Simulation summary

We ran r²SCAN on the (100) surface of Y-Au-Pb compound Y2Au2Pb [P42/mnm, No. 136] (11.9 Å thick film) and found that its average distance from each atom to its closest neighbor is 2.956 Å, its z_max − z_min of the slab's atomic positions is 10.33 Å and its smallest interatomic separation is 2.850 Å.
When the (110) surface of In2AlAs3 [C2221] (11.3 Å film) is calculated with GGA-PBEsol, the average distance from each atom to its closest neighbor is 2.566 Å, the z_max − z_min of the slab's atomic positions is 9.882 Å and the smallest interatomic separation is 2.459 Å.
We ran HSE on AgBO2(001) [C2/c, No. 15] (3.8 Å thick film) and found that its average distance from each atom to its closest neighbor is 1.521 Å, its z_max − z_min of the slab's atomic positions is 2.928 Å and its smallest interatomic separation is 1.283 Å.
When the (110) surface of Hf-Ti-Co-In compound HfTiCoIn [P4mm, No. 99] (6.3 Å thick film) is calculated with GGA-PBEsol, the average distance from each atom to its closest neighbor is 2.603 Å, the z_max − z_min of the slab's atomic positions is 4.491 Å and the smallest interatomic separation is 2.388 Å.
When a sheet of HfSn2S3Se3 [R3] (2 layers) is calculated with HSE06+D3, the average distance from each atom to its closest neighbor is 2.577 Å, the thickness between the outermost atoms is 9.312 Å and the average spacing between neighboring layers is 6.320 Å.
When the (001) surface of Rh-Co compound RhCo [C2/m, No. 12] (12.9 Å thick film) is calculated with GGA-PBEsol, the average distance from each atom to its closest neighbor is 2.497 Å, the z_max − z_min of the slab's atomic positions is 11.66 Å and the smallest interatomic separation is 2.455 Å.
We ran r2SCAN+D3(BJ) on a two-dimensional crystal of 1T-PdSe2 (2 ML) and found that its average distance from each atom to its closest neighbor is 2.507 Å, its thickness between the outermost atoms is 7.638 Å and its average spacing between neighboring layers is 4.996 Å.
We ran r²SCAN on the (11-20) surface of Sc2PBi [R3m] (7.4 Å film) and found that its average distance from each atom to its closest neighbor is 2.633 Å, its z_max − z_min of the slab's atomic positions is 6.239 Å and its smallest interatomic separation is 2.527 Å.
We ran HSE on Cs2SeCl6(110) [Fm-3m, No. 225] (7.3 Å thick film) and found that its average distance from each atom to its closest neighbor is 2.651 Å, its z_max − z_min of the slab's atomic positions is 6.959 Å and its smallest interatomic separation is 2.327 Å.
When KScSeTe(11-20) [R3m, No. 160] (4.1 Å thick film) is calculated with HSE, the average distance from each atom to its closest neighbor is 2.838 Å, the z_max − z_min of the slab's atomic positions is 2.792 Å and the smallest interatomic separation is 2.563 Å.
When the (100) surface of DyNi2Ge2 (dysprosium nickel germanide) [I4/mmm, No. 139] (4.0 Å thick film) is calculated with GGA-PBEsol, the average distance from each atom to its closest neighbor is 2.378 Å, the z_max − z_min of the slab's atomic positions is 2.645 Å and the smallest interatomic separation is 2.305 Å.
When the (10-11) surface of Hf-V-Sn compound HfV6Sn6 [P6/mmm, No. 191] (8.3 Å thick film) is calculated with r²SCAN, the average distance from each atom to its closest neighbor is 2.621 Å, the z_max − z_min of the slab's atomic positions is 7.175 Å and the smallest interatomic separation is 2.353 Å.
When the (11-20) surface of Ba-Pt-In compound BaPt2In [R-3m, No. 166] (6.9 Å thick film) is calculated with r²SCAN, the average distance from each atom to its closest neighbor is 2.797 Å, the z_max − z_min of the slab's atomic positions is 4.852 Å and the smallest interatomic separation is 2.641 Å.
When the (10-10) surface of Pt-Cu compound Pt3Cu [R-3m, No. 166] (5.5 Å thick film) is calculated with GGA-PBEsol, the average distance from each atom to its closest neighbor is 2.566 Å, the z_max − z_min of the slab's atomic positions is 4.640 Å and the smallest interatomic separation is 2.493 Å.
When ordered GeHf0.5Ti0.5O3(11-20) [R3m, No. 160] (5.6 Å thick film) is calculated with HSE, the average distance from each atom to its closest neighbor is 1.820 Å, the z_max − z_min of the slab's atomic positions is 6.891 Å and the smallest interatomic separation is 1.753 Å.
We ran HSE on the (010) surface of BeGeN2 [Pna21] (11.8 Å film) and found that its average distance from each atom to its closest neighbor is 1.737 Å, its z_max − z_min of the slab's atomic positions is 10.31 Å and its smallest interatomic separation is 1.588 Å.
When the (100) surface of SrCuZnGe2 (strontium copper zinc germanide) [P4/nmm, No. 129] (4.3 Å thick film) is calculated with r²SCAN, the average distance from each atom to its closest neighbor is 2.591 Å, the z_max − z_min of the slab's atomic positions is 2.718 Å and the smallest interatomic separation is 2.420 Å.
We ran r²SCAN on the (100) surface of Ta-Pd compound Ta5Pd [Cmmm, No. 65] (4.6 Å thick film) and found that its average distance from each atom to its closest neighbor is 2.708 Å, its z_max − z_min of the slab's atomic positions is 2.310 Å and its smallest interatomic separation is 2.642 Å.
When a two-dimensional crystal of PbAt2 [P63mc, No. 186] (2 ML) is calculated with r2SCAN+rVV10, the average distance from each atom to its closest neighbor is 3.313 Å, the thickness between the outermost atoms is 11.24 Å and the average spacing between neighboring layers is 7.288 Å.
We ran r²SCAN on the (10-10) surface of Ti-V compound Ti5V7 [P-3m1, No. 164] (4.3 Å thick film) and found that its average distance from each atom to its closest neighbor is 2.491 Å, its z_max − z_min of the slab's atomic positions is 2.711 Å and its smallest interatomic separation is 2.367 Å.
We ran r²SCAN on the (100) surface of NiZrGeAs [P4/nmm] (7.4 Å film) and found that its average distance from each atom to its closest neighbor is 2.472 Å, its z_max − z_min of the slab's atomic positions is 6.156 Å and its smallest interatomic separation is 2.257 Å.
When the (10-10) surface of Sc3PtGa2Al3 [P-62m] (17.3 Å film) is calculated with r²SCAN, the average distance from each atom to its closest neighbor is 2.662 Å, the z_max − z_min of the slab's atomic positions is 16.17 Å and the smallest interatomic separation is 2.566 Å.
When the (10-10) surface of In3Ga4Ge2 (indium gallium germanide) [P-62m, No. 189] (12.5 Å thick film) is calculated with r²SCAN, the average distance from each atom to its closest neighbor is 2.755 Å, the z_max − z_min of the slab's atomic positions is 11.31 Å and the smallest interatomic separation is 2.623 Å.
We ran HSE on ordered Mg0.5Cd0.5O(010) [Pmmn, No. 59] (9.0 Å thick film) and found that its average distance from each atom to its closest neighbor is 2.166 Å, its z_max − z_min of the slab's atomic positions is 6.872 Å and its smallest interatomic separation is 2.100 Å.
We ran r²SCAN on the (010) surface of Hf2Se3 [P21/m] (5.5 Å film) and found that its average distance from each atom to its closest neighbor is 2.565 Å, its z_max − z_min of the slab's atomic positions is 4.534 Å and its smallest interatomic separation is 2.486 Å.
We ran GGA-PBEsol on the (11-20) surface of Au2SnSb (gold tin antimonide) [R3m, No. 160] (4.1 Å thick film) and found that its average distance from each atom to its closest neighbor is 2.683 Å, its z_max − z_min of the slab's atomic positions is 3.088 Å and its smallest interatomic separation is 2.675 Å.
We ran r²SCAN on ordered In0.5Ga0.5O(11-20) [R-3m, No. 166] (6.0 Å thick film) and found that its average distance from each atom to its closest neighbor is 1.982 Å, its z_max − z_min of the slab's atomic positions is 4.668 Å and its smallest interatomic separation is 1.838 Å.
When the (100) surface of KGdPdO3 [C2/m] (18.8 Å film) is calculated with GGA-PBEsol, the average distance from each atom to its closest neighbor is 2.157 Å, the z_max − z_min of the slab's atomic positions is 16.71 Å and the smallest interatomic separation is 1.955 Å.
We ran r²SCAN on the (10-10) surface of Hf-Ru-Al compound Hf2RuAl3 [P63/mmc, No. 194] (9.0 Å thick film) and found that its average distance from each atom to its closest neighbor is 2.710 Å, its z_max − z_min of the slab's atomic positions is 7.781 Å and its smallest interatomic separation is 2.553 Å.
When the (010) surface of Y3Sc2InN6 [Cmmm] (7.1 Å film) is calculated with HSE, the average distance from each atom to its closest neighbor is 2.262 Å, the z_max − z_min of the slab's atomic positions is 4.784 Å and the smallest interatomic separation is 2.165 Å.
We ran HSE on Rb2PdF3Cl(110) [Amm2, No. 38] (3.5 Å thick film) and found that its average distance from each atom to its closest neighbor is 2.215 Å, its z_max − z_min of the slab's atomic positions is 2.503 Å and its smallest interatomic separation is 1.954 Å.
We ran r²SCAN on the (10-10) surface of CsVMo2O8 (cesium vanadium molybdenum oxide) [P-3m1, No. 164] (4.9 Å thick film) and found that its average distance from each atom to its closest neighbor is 1.820 Å, its z_max − z_min of the slab's atomic positions is 3.507 Å and its smallest interatomic separation is 1.703 Å.